Calculated properties

According to LDA, tin incorporated on the carbon sublattice (SnC) (site 6 of 6) in GeSiC<sub>3</sub> (space group Cm, no. 8) (1 out of 18) has a DOS within ~0.4 eV of E<sub>F</sub> of 0.114 states/eV per atom.
According to BEEF-vdW, VRhMn<sub>2</sub>Se<sub>8</sub> (space group P-1, no. 2) has a DOS within ~0.4 eV of E<sub>F</sub> of 0.530 states/eV per atom, a spin polarization near E<sub>F</sub> of 34.67 % and a maximum local spin moment of 2.983 Bohr magnetons.